First-principles data

With r2SCAN+rVV10, we obtain for monoclinic KBeInCl4 (#11) an occupation n_3p per K atom of 6.0, a VBM-referenced center of mass of the occupied K 3p partial DOS of -12.34 eV, an occupation n_5s per In atom of 1.9, a VBM-referenced center of mass of the occupied In 5s partial DOS of -1.61 eV, an occupation n_5p per In atom of 0.7 and an occupation n_3p per Cl atom of 5.5. With DFT (r2SCAN), we obtain for SrMg3In (P21/m) an occupation n_5s per In atom of 1.7, an EF-referenced center of mass of the occupied In 5s partial DOS of -5.67 eV, an occupation n_5p per In atom of 3.9 and an EF-referenced center of mass of the occupied In 5p partial DOS of -1.90 eV.